Simulation summary

Q: What does HSE06+D3(BJ) give for a neutral missing Ca atom (v_Ca) (site 1 of 2) in Ca3Sb2S4Te2 (C2/m) (33-atom cell)?
A: The calculated HOMO-LUMO gap is 0.000 eV.

Q: What does HSE06 hybrid DFT give for a neutral missing Sb atom (v_Sb) (next to 1 Al and 3 In) in In6AlP5Sb2 (R3m) (42-atom cell) (remark: doubtful: a hybrid seldom loses a moment, so this one has probably kept a false state from its start)?
A: The calculated HOMO-LUMO gap is 0.000 eV, the net spin magnetization integrated over the cell is 0.000 Bohr magnetons and the largest local magnetic moment (spin contribution) is 0.000 Bohr magnetons.

Task: estimate the r2SCAN meta-GGA result for a Bi atom occupying a Te lattice site (Bi_Te) (site 2 of 2) in Ag2ZnSnSTe3 (Cm) (1 in 12).
Answer: calculated HOMO-LUMO gap 0.000 eV

Q: What does HSE06 hybrid DFT give for an As atom occupying a W lattice site (As_W) in hexagonal tungsten silicide (P6222) (1 in 9)?
A: The calculated HOMO-LUMO gap is 0.000 eV.

Q: What does rev-vdW-DF2 give for a neutral Sb interstitial (Sb_i) in In3Ga4Sb7 (P1) (28-atom cell)?
A: The calculated HOMO-LUMO gap is 0.000 eV.

Task: estimate the B1WC result for Cl substituting for Si in diamond cubic Si (Fd-3m) (1 in 32).
Answer: calculated HOMO-LUMO gap 0.000 eV, net spin magnetization integrated over the cell 1 Bohr magnetons and largest local magnetic moment (spin contribution) 0.084 Bohr magnetons

Q: What does DFT (PBEsol) give for Cu substituting for Cd (site 4 of 4) in Cd4HgSeTe4 (P1) (1 in 12)?
A: The calculated HOMO-LUMO gap is 0.000 eV.

Task: estimate the r2SCAN meta-GGA result for a neutral Sn-on-S antisite (Sn_S) (site 2 of 5) in ordered HfSnS2.5Se1.5 (Pm) (24-atom cell) (remark: doubtful: the cells may differ in a second way, such as a distortion that only some of them made, so their differences needn't come from the stated change).
Answer: calculated HOMO-LUMO gap 0.000 eV

Task: estimate the PBEsol0 result for a neutral P-on-Al antisite (P_Al) (site 1 of 2) in Ga2Al4P3Sb3 (P-4m2) (24-atom cell).
Answer: calculated HOMO-LUMO gap 0.000 eV

Task: estimate the optB86b-vdW result for WMo2SnS8 (P-6m2).
Answer: calculated HOMO-LUMO gap 0.017 eV

Task: estimate the DFT-LDA result for α-iron(II) sulphate (Cmcm).
Answer: calculated HOMO-LUMO gap 0.000 eV

Task: estimate the HSE12 result for Sc2VO5 (I-4).
Answer: calculated HOMO-LUMO gap 0.656 eV and largest local magnetic moment (spin contribution) 1.025 Bohr magnetons

Q: What does TPSS give for a neutral In-on-P antisite (In_P) (site 7 of 7) in ordered In0.625Al0.375P0.875Sb0.125 (Pm) (32-atom cell)?
A: The calculated HOMO-LUMO gap is 0.000 eV.

Task: estimate the DD-PBE0 result for a C atom occupying a N lattice site (C_N) (site 5 of 7) in InGa2Al4N7 (R3m) (1 in 21).
Answer: calculated HOMO-LUMO gap 0.000 eV

Q: What does HSE06 hybrid DFT give for an In atom occupying a Ti lattice site (In_Ti) (site 1 of 2) in La2Ti2SiO9 (C2/m) (1 in 4)?
A: The calculated HOMO-LUMO gap is 0.555 eV and the largest local magnetic moment (spin contribution) is 0.344 Bohr magnetons.

Q: What does DFT-LDA give for a Mg atom occupying a Ta lattice site (Mg_Ta) in trirutile Ta2VO6 (1 in 8) (remark: not the ground state)?
A: The calculated HOMO-LUMO gap is 0.000 eV.